Simulation summary

We ran r2SCAN meta-GGA on InAu$_{3}$O$_{2}$ (Pmma) (+2.25% strain along [001], no Poisson relaxation) and found that its average nearest-neighbor distance ⟨d$_{NN}$⟩ is 2.106 angstrom, its min. In–1NN distance is 2.421 angstrom and its largest In–ligand distance in the first coordination shell is 2.421 angstrom.
When Zr2CoNiIn (Cmmm) (+1.5% biaxial strain in the (001) plane) is calculated with GGA-PBEsol, the cell length a is 10.22 angstrom, the b-axis length is 10.31 angstrom, the cell parameter along the c axis is 3.189 angstrom, the mass density is 8.199 g/cm^3, the average nearest-neighbor distance ⟨d$_{NN}$⟩ is 2.651 angstrom and the min. Zr–1NN distance is 2.593 angstrom.
We ran r2SCAN meta-GGA on InGaAlP$_{3}$ (Cm) (-4.5% strain along [010], no Poisson relaxation) and found that its hole effective mass m$_{h}$* harmonically averaged over directions is 0.296 m_e, its energy difference ΔE with respect to the unstrained lattice is 22.94 meV/atom and its σ$_{uniaxial}$ (tensile > 0) is -7.580 GPa.
When SnSiO$_{4}$ (F$\bar{4}$3m) is calculated with revPBE, the softest optical mode frequency at q = 0 (negative if unstable) is -154.2 cm^-1.